A surface Co atom (bonded to 9 Co, and to O of the adsorbate; 0.1 Å above the adsorbate-free surface's top heavy atom; one of 3 alike) beside reacted N2O (split into N2 (on Co) and O (on Co)) on clean Co(0001) surface (adsorbed at a surface density of 1.19 × 10¹⁴ per cm²) was studied in r2SCAN ΔSCF on r2SCAN+rVV10 geometries (remark: other products may be lower; about the mean of a spin-split line), where its Co 2p3/2 CLS relative to the substrate component equals 0.03 eV, its initial-state contribution to the Co 2p3/2 core-level shift relative to the substrate peak equals 0.02 eV and its final-state contribution to the Co 2p3/2 core-level shift relative to the substrate peak equals 0.01 eV. A surface Co atom (bonded to 7 Si, and to 2 C of the adsorbate; 0.6 Å below the adsorbate-free surface's top heavy atom) beside intact adsorbed C2H2 on clean CoSi2(111) with the surface stacking sequence Si/Co/Si (adsorbed at a surface density of 0.91 × 10¹⁴ per cm²) was studied in RPBE ΔSCF on r2SCAN+rVV10 geometries (remark: its lab check passed, but had no case like this), where its Co 2p3/2 CLS relative to the substrate component equals -0.04 eV.